Simulation summary

With DFT (r2SCAN), we obtain for Ti segregated at the Σ5 (210)[001] symmetric tilt grain boundary in fcc Ir (substituting for Ir 2.8 Å from the boundary plane, one solute atom per 0.83 nm²) (remark: this method missed its lab check) an energy change on moving the solute from a substitutional site in bulk Ir to the segregation site of -0.12 eV.